First-principles data

W4Si3 (P6/mmm) | r²SCAN | mass per unit volume: 13.95 g/cm^3 | energy above the lowest-energy combination of other phases: 364 meV per atom | energy of cohesion: 6.39 eV/atom | density of states at the Fermi level: 0.34 per eV per atom